{"formula": "TiH", "sg": "Pnma", "xc": "GGA-PBEsol", "E_f [eV/atom]": -0.41}
{"formula": "Eu2NBr", "sg": "R-3m", "xc": "r²SCAN", "E_f [eV/atom]": -1.61}
{"formula": "CaBeF4", "sg": "I4_1/a, no. 88", "xc": "an estimate of Eu²⁺'s light (r2SCAN+U ΔSCF and a learned potential's force constants)", "estimated Stokes shift of divalent europium luminescence [eV]": 0.11, "estimated Eu(II) PL linewidth at T = 300 K [meV]": 138}
{"formula": "Li3CrF6", "sg": "R3, no. 146", "xc": "r2SCAN+U", "E_f [eV/atom]": -3.15}
{"formula": "KRuO3", "sg": "P63/mmc", "xc": "r²SCAN", "energy relative to competing phases [meV atom⁻¹]": -2}
{"formula": "CoTcO4", "sg": "I4_1md, no. 109", "xc": "r²SCAN", "density [g/cc]": 6.28, "cohesive energy [eV/atom]": 5.17, "electronic density of states at the Fermi level N(E_F) [per eV per atom]": 0.202}
{"formula": "ThSn2S4", "sg": "I-42d, no. 122", "xc": "HSE", "theoretical band gap E_g [eV]": 1.70}
{"formula": "AgIn2S3I", "sg": "Cm", "xc": "r²SCAN", "E_f [eV/atom]": -0.61}
{"formula": "CsNa2AuS2", "sg": "I4mm", "xc": "HSE", "E_f [eV/atom]": -1.02}
{"formula": "CsNa2Mn3As3", "sg": "P4/nmm, no. 129", "xc": "r²SCAN", "largest local moment [μ_B]": 4.00, "saturation magnetisation μ_0M_s [T]": 0.00, "ferromagnetic stabilization energy relative to the lowest competing magnetic order [meV per magnetic atom]": -421}
{"formula": "FeF2", "sg": "P31m, no. 157", "experiment": "FeF2 (P42/mnm): formation enthalpy -702.9 kJ/mol, or -2.4284 eV/atom (298 K)", "xc": "GGA-PBE", "E_f [eV/atom]": -1.84}
{"formula": "LiCaLuAu", "sg": "F-43m, no. 216", "xc": "r²SCAN", "density [g/cc]": 7.64, "energy relative to competing phases [meV atom⁻¹]": 112, "cohesive energy [eV/atom]": 3.25, "electronic density of states at the Fermi level N(E_F) [per eV per atom]": 0.76}
{"formula": "KCrO2", "sg": "I-42d, no. 122", "xc": "r²SCAN", "spin polarisation of the current along its most favourable direction [%]": 0.0, "max. AM spin splitting [eV]": 0.00, "average altermagnetic spin splitting [eV]": 0.000, "energy of the lowest non-altermagnetic order relative to the lowest altermagnetic order [meV per magnetic atom]": -359.2}
{"formula": "CrSbO3", "sg": "Pnma, no. 62", "xc": "r²SCAN", "theoretical band gap E_g [eV]": 1.62}
{"formula": "MnNb2S4", "sg": "Pnnm", "xc": "HSE06+D3", "largest local moment [μ_B]": 4.23, "saturation magnetisation μ_0M_s [T]": 0.00, "ferromagnetic stabilization energy relative to the lowest competing magnetic order [meV per magnetic atom]": -69}
{"formula": "antifluorite Mg2Sn", "sg": "Fm-3m, no. 225", "xc": "r²SCAN", "magnetization M [μB per atom]": 0.00}